First-principles data

Ag$_{6}$Cd$_{3}$Sb$_{4}$Se$_{9}$S$_{3}$ (R3, #146); r2SCAN meta-GGA; magnetic moment per atom: 0.0 μB per atom
Cs$_{2}$MgSnTe$_{4}$ (I$\bar{4}$2m, #121); r2SCAN+rVV10; magnetic moment per atom: 0.0 μB per atom
Y$_{2}$NBrF (P$\bar{3}$m1, #164); r2SCAN+D4; magnetic moment per atom: 0.0 μB per atom
SrPo$_{3}$ (C2/m, #12); r2SCAN meta-GGA; magnetic moment per atom: 0.0 μB per atom